Computed values

Q: What does DFT-r2SCAN give for fcc Ir Σ3(111)[1-10] symmetrical tilt grain boundary with Sn solute (solute coverage of one atom per 0.77 nm²) (remark: not checked against measurements)?
A: The solute energy at the most stable free-surface site on either side of the fracture, relative to substitutional solution in bulk Ir (negative = segregates) is -2.10 eV.